* hydroxylated monoclinic HfO2(-111) surface (2.3 terminal OH/nm², 2.3 bridging OH/nm²), surface O atom (bonded to 3 Hf, and to Zr of the adsorbate; 1.5 Å below the adsorbate-free surface's top heavy atom) beside the adsorbed product of the step O-H* + O-Zr(NMe2)3* → (O)2Zr(NMe2)2* + HNMe2 (earlier: Zr(NMe2)4 binds at O-H and loses NMe2 as HNMe2), surface coverage 0.76 nm⁻²: r2SCAN+rVV10 (remark: the product may have lower forms) shortest bond length O-Hf 2.14 Å, longest bond length O-Hf 2.23 Å, bond length O-Zr (to the adsorbate) 2.38 Å